Relaxed structures from a DFT study of Si on In's site in InP (F-43m)

They can include metastable forms, forms that only their symmetry keeps from distorting, and reference structures, such as a clean host or a free molecule. Many lattices were held, and may come from another functional. Learned potentials proposed many of the starting structures, and made any amorphous part.

A supercell with the defect (31 In, 32 P and 1 Si atoms, charge +1), relaxed in r2SCAN:
64
Lattice="0 0 11.8134 0 11.8135 0 -11.8135 0 0" pbc="T T T"
In -0.033 0.033 0.029
Si -2.95 2.949 0.003
In -8.861 2.953 0.007
In -5.875 5.875 0.027
In -2.953 8.861 0.007
P -4.29 1.614 1.338
P -1.615 4.29 1.338
P -10.328 1.474 1.481
P -7.389 4.431 1.478
P -10.362 7.355 1.462
P -4.432 7.39 1.477
P -1.473 10.328 1.481
P -7.356 10.362 1.462
In -2.927 0.031 2.922
In -0.031 2.927 2.923
In -5.875 2.987 2.92
In -2.988 5.875 2.919
In -8.871 5.915 2.953
In -11.808 8.85 2.955
In -5.915 8.872 2.953
In -8.85 11.808 2.955
P -7.355 1.487 4.402
P -1.475 1.475 4.437
P -10.363 4.422 4.403
P -4.423 4.423 4.44
P -7.384 7.384 4.431
P -1.488 7.354 4.401
P -10.333 10.333 4.433
P -4.422 10.363 4.403
In -5.912 0.002 5.898
In -2.95 2.949 5.911
In -8.863 2.954 5.901
In -5.908 5.908 5.908
In -0.002 5.912 5.898
In -8.861 8.861 5.913
In -2.953 8.863 5.9
In -11.811 11.811 5.912
P -10.363 1.489 7.41
P -4.429 1.477 7.38
P -7.358 4.419 7.408
P -1.477 4.429 7.38
P -10.341 7.383 7.387
P -4.418 7.357 7.407
P -7.383 10.34 7.387
P -1.489 10.363 7.41
In -8.871 0.005 8.857
In -2.987 0.03 8.893
In -5.877 2.928 8.89
In -0.03 2.988 8.893
In -8.854 5.912 8.855
In -2.928 5.877 8.89
In -5.911 8.853 8.855
In -0.006 8.871 8.857
P -7.39 1.481 10.339
P -10.324 4.427 10.341
P -7.356 7.357 10.348
P -1.481 7.39 10.339
P -4.428 10.324 10.341
P -10.365 10.365 10.345
P -1.615 1.615 10.476
P -4.283 4.283 10.482
In -5.876 0.034 11.778
In -0.034 5.875 11.778
In -8.865 8.864 11.808

A supercell with the defect (31 In, 32 P and 1 Si atoms, charge +1), relaxed in HSE06:
64
Lattice="0 0 11.8134 0 11.8135 0 -11.8135 0 0" pbc="T T T"
In -0.033 0.033 0.031
Si -2.949 2.949 0.003
In -8.861 2.953 0.007
In -5.875 5.874 0.028
In -2.953 8.86 0.007
P -4.291 1.614 1.339
P -1.614 4.291 1.339
P -10.328 1.474 1.481
P -7.389 4.431 1.478
P -10.362 7.356 1.461
P -4.432 7.389 1.477
P -1.474 10.328 1.481
P -7.356 10.362 1.461
In -2.925 0.031 2.922
In -0.031 2.925 2.922
In -5.875 2.988 2.921
In -2.989 5.875 2.919
In -8.871 5.914 2.954
In -11.807 8.849 2.955
In -5.915 8.871 2.953
In -8.849 11.807 2.955
P -7.355 1.488 4.401
P -1.475 1.475 4.438
P -10.365 4.422 4.402
P -4.424 4.424 4.441
P -7.384 7.384 4.431
P -1.489 7.355 4.401
P -10.334 10.334 4.433
P -4.422 10.364 4.402
In -5.912 0.002 5.897
In -2.95 2.949 5.91
In -8.864 2.954 5.9
In -5.908 5.909 5.911
In -0.002 5.912 5.897
In -8.861 8.861 5.913
In -2.952 8.864 5.9
In -11.811 11.811 5.915
P -10.363 1.491 7.41
P -4.43 1.477 7.379
P -7.358 4.417 7.407
P -1.477 4.43 7.379
P -10.34 7.383 7.387
P -4.417 7.358 7.407
P -7.383 10.341 7.387
P -1.49 10.364 7.41
In -8.872 0.005 8.857
In -2.989 0.03 8.894
In -5.877 2.925 8.89
In -0.03 2.99 8.893
In -8.853 5.91 8.855
In -2.926 5.878 8.891
In -5.91 8.853 8.855
In -0.004 8.872 8.857
P -7.39 1.481 10.339
P -10.324 4.428 10.341
P -7.356 7.356 10.346
P -1.48 7.391 10.339
P -4.428 10.325 10.341
P -10.366 10.366 10.346
P -1.614 1.615 10.474
P -4.285 4.285 10.48
In -5.875 0.033 11.778
In -0.033 5.875 11.778
In -8.863 8.863 11.807

A supercell with the defect (31 In, 32 P and 1 Si atoms, charge +1), relaxed in PBEsol:
64
Lattice="0 0 11.8134 0 11.8135 0 -11.8135 0 0" pbc="T T T"
In -0.032 0.033 0.031
Si -2.949 2.949 0.004
In -8.862 2.953 0.006
In -5.875 5.874 0.027
In -2.953 8.861 0.007
P -4.296 1.609 1.343
P -1.609 4.295 1.344
P -10.327 1.473 1.482
P -7.391 4.433 1.477
P -10.362 7.356 1.461
P -4.432 7.391 1.477
P -1.473 10.327 1.482
P -7.356 10.362 1.461
In -2.926 0.031 2.923
In -0.03 2.926 2.924
In -5.875 2.989 2.918
In -2.989 5.875 2.919
In -8.872 5.916 2.954
In -11.806 8.849 2.956
In -5.915 8.872 2.953
In -8.848 11.807 2.956
P -7.354 1.488 4.402
P -1.473 1.473 4.439
P -10.363 4.423 4.404
P -4.424 4.424 4.441
P -7.383 7.384 4.431
P -1.488 7.355 4.402
P -10.333 10.333 4.433
P -4.422 10.363 4.404
In -5.913 0.002 5.897
In -2.95 2.948 5.909
In -8.863 2.952 5.9
In -5.909 5.908 5.908
In -0.001 5.913 5.898
In -8.86 8.86 5.912
In -2.951 8.863 5.901
In -11.809 11.81 5.917
P -10.363 1.49 7.41
P -4.43 1.477 7.378
P -7.358 4.418 7.406
P -1.477 4.43 7.378
P -10.34 7.384 7.387
P -4.417 7.357 7.406
P -7.384 10.34 7.387
P -1.49 10.364 7.411
In -8.872 0.005 8.857
In -2.99 0.03 8.894
In -5.877 2.927 8.89
In -0.031 2.989 8.893
In -8.853 5.911 8.854
In -2.927 5.876 8.891
In -5.912 8.852 8.853
In -0.006 8.872 8.857
P -7.392 1.481 10.339
P -10.323 4.428 10.34
P -7.357 7.357 10.347
P -1.482 7.392 10.339
P -4.429 10.322 10.34
P -10.365 10.365 10.345
P -1.61 1.609 10.47
P -4.287 4.286 10.479
In -5.876 0.034 11.777
In -0.034 5.875 11.777
In -8.865 8.864 11.808

A supercell with the defect (31 In, 32 P and 1 Si atoms, charge +1), relaxed in RPBE:
64
Lattice="0 0 11.8134 0 11.8135 0 -11.8135 0 0" pbc="T T T"
In -0.035 0.035 0.027
Si -2.949 2.948 0.003
In -8.861 2.953 0.008
In -5.872 5.872 0.024
In -2.953 8.861 0.007
P -4.287 1.617 1.336
P -1.617 4.287 1.336
P -10.327 1.473 1.482
P -7.39 4.433 1.477
P -10.364 7.355 1.46
P -4.432 7.39 1.478
P -1.473 10.327 1.481
P -7.354 10.363 1.459
In -2.927 0.033 2.92
In -0.032 2.928 2.921
In -5.872 2.987 2.916
In -2.986 5.872 2.916
In -8.872 5.916 2.953
In -11.806 8.849 2.956
In -5.916 8.872 2.953
In -8.848 11.806 2.956
P -7.353 1.489 4.4
P -1.473 1.473 4.439
P -10.364 4.422 4.403
P -4.423 4.423 4.441
P -7.384 7.384 4.432
P -1.489 7.354 4.4
P -10.333 10.333 4.434
P -4.421 10.365 4.402
In -5.913 0.002 5.897
In -2.949 2.948 5.91
In -8.863 2.952 5.899
In -5.908 5.908 5.909
In -0.002 5.913 5.897
In -8.86 8.861 5.914
In -2.952 8.864 5.9
In -11.81 11.81 5.917
P -10.364 1.492 7.412
P -4.43 1.477 7.379
P -7.357 4.417 7.407
P -1.478 4.43 7.378
P -10.341 7.384 7.388
P -4.416 7.357 7.407
P -7.383 10.341 7.388
P -1.492 10.365 7.412
In -8.872 0.006 8.857
In -2.988 0.033 8.897
In -5.876 2.93 8.892
In -0.034 2.988 8.896
In -8.854 5.911 8.854
In -2.93 5.875 8.892
In -5.911 8.853 8.854
In -0.006 8.872 8.857
P -7.391 1.482 10.34
P -10.323 4.428 10.342
P -7.356 7.355 10.348
P -1.482 7.391 10.339
P -4.428 10.322 10.342
P -10.366 10.366 10.346
P -1.617 1.617 10.477
P -4.28 4.28 10.484
In -5.872 0.037 11.78
In -0.038 5.872 11.78
In -8.864 8.864 11.807
